At the BEEF-vdW against the same structure level, Pt₂CuAl in Fm3̄m (compare: structure) shows a BEEF-vdW energy difference, this structure minus the lower one in its trial report of 43 meV per atom. According to BEEF-vdW against the same structure, C54-titanium disilicide (compare: structure) has a BEEF-vdW energy difference, this structure minus the lower one in its trial report of 8 meV per atom.